Compound; Space group; Method; Result
Ga3AlZn4P4O4; P1, triclinic; r2SCAN; theoretical band gap 1.51 eV
ordered Hf0.5Ti0.5Si2; C2/m, monoclinic; r2SCAN; energy of formation -0.30 eV/atom